the gas-phase dissociative electron attachment e⁻ + BMe2(NEt2) → BMe2⁻ + NEt2 | ωB97M-V//ωB97X-D3(BJ) (remark: not checked against measurements) | 0 K thermochemical threshold energy 5.25 eV
CH3NH* → CH3N* + H* on Cu(111) | harmonic transition-state theory on rev-vdW-DF2 (remark: this method missed its lab check on barriers) | log₁₀ of the forward rate constant k_f (s⁻¹) at 200 °C 1.5 | log₁₀ of the forward rate constant k_f (s⁻¹) at 300 °C 3.6 | log₁₀ of the forward rate constant k_f (s⁻¹) at 400 °C 5.1 | log10 of the site-normalized backward rate constant in s⁻¹ at unit coverages, 300 °C 5.3